Formula & System & Method & Remark & E$_{act}$ vs. separately adsorbed reactants [eV] \\
\hline
step RhCl(CO)$_2$* + Si* → Rh(CO)$_2$* + SiCl* on Rh(211) with a preadsorbed Si coverage of 3.7 nm⁻² & slab area 1.07 × 10⁻¹⁴ cm² per cell & r2SCAN+rVV10//rev-vdW-DF2 & the same calculation in rev-vdW-DF2 missed its lab check on clean surfaces' barriers; a bond is so stretched that an adsorbate may be little more than its pieces; a ligand is bound by another atom than usual; an adsorbed state may be short-lived; it may split as it lands; the slab's lower magnetic state isn't used & 0.95 \\